Calculated properties

MnO2 in #58, neutral lithium interstitial defect (Li_{i}), simulation box of 24 atoms by PBEsol+DMFT → largest local d moment surviving at long times in the paramagnet 2.895 μ_B, largest instantaneous d-shell magnetic moment 3.111 μ_B
FePt3 in #123 by PBEsol+DMFT → largest local d moment surviving at long times in the paramagnet 2.914 μ_B, largest instantaneous d-shell magnetic moment 3.054 μ_B
Sr2Ni2As2N in #2 by PBEsol+DMFT → largest local d moment surviving at long times in the paramagnet 0.098 μ_B, largest instantaneous d-shell magnetic moment 1.083 μ_B, effective mass enhancement 1.241
RhAsSe in #198 by PBEsol+DMFT → largest local d moment surviving at long times in the paramagnet 0.000 μ_B, largest instantaneous d-shell magnetic moment 1.176 μ_B
LiVSe2 in #160, vanadium-site magnesium (Mg_{V}), 1/7 substitution by PBEsol+DMFT → largest local d moment surviving at long times in the paramagnet 1.359 μ_B, largest instantaneous d-shell magnetic moment 2.212 μ_B
Mn4CrO8 in #12 by PBEsol+DMFT (remark: not the ground state) → largest local d moment surviving at long times in the paramagnet 4.798 μ_B, largest instantaneous d-shell magnetic moment 4.818 μ_B
NbMo2 in #164 by PBEsol+DMFT → largest local d moment surviving at long times in the paramagnet 0.069 μ_B, largest instantaneous d-shell magnetic moment 1.763 μ_B, effective mass enhancement 1.095
TiPt3SSe7 in Cm, Sb substituting for Pt (site 3 of 3), 1 in 6 by PBEsol+DMFT → largest local d moment surviving at long times in the paramagnet 0.071 μ_B, largest instantaneous d-shell magnetic moment 1.480 μ_B
Ti6Mo2AlCo3 in #65 by PBEsol+DMFT → largest local d moment surviving at long times in the paramagnet 0.369 μ_B, largest instantaneous d-shell magnetic moment 1.710 μ_B, effective mass enhancement 1.416
Rh5Ni4 in I4/mmm, (101) surface, 9.9 Å film by PBEsol+DMFT → largest local d moment surviving at long times in the paramagnet 0.400 μ_B, largest instantaneous d-shell magnetic moment 1.308 μ_B, effective mass enhancement 1.684
LiFeHfTiO6 in #146 by PBEsol+DMFT → largest local d moment surviving at long times in the paramagnet 4.679 μ_B, largest instantaneous d-shell magnetic moment 4.711 μ_B
SmCoSb2 in #129, (1 0 0) face, 8.6 Å thin film by PBEsol+DMFT → largest local d moment surviving at long times in the paramagnet 0.443 μ_B, largest instantaneous d-shell magnetic moment 1.453 μ_B, effective mass enhancement 1.448
H2MnP2O7 in #15, phosphorus-site germanium (GeP), 1/8 substitution by PBEsol+DMFT → largest local d moment surviving at long times in the paramagnet 4.861 μ_B, largest instantaneous d-shell magnetic moment 4.875 μ_B
YCo9Si2 in I41/amd by PBEsol+DMFT → largest local d moment surviving at long times in the paramagnet 0.464 μ_B, largest instantaneous d-shell magnetic moment 1.477 μ_B
MnCoGe in #157 by PBEsol+DMFT → largest local d moment surviving at long times in the paramagnet 3.029 μ_B, largest instantaneous d-shell magnetic moment 3.286 μ_B
Zr4VC2N3 in #44, neutral zirconium vacancy (Vac_{Zr}) (site 3 of 4), simulation box of 30 atoms by PBEsol+DMFT → largest local d moment surviving at long times in the paramagnet 0.315 μ_B, largest instantaneous d-shell magnetic moment 1.806 μ_B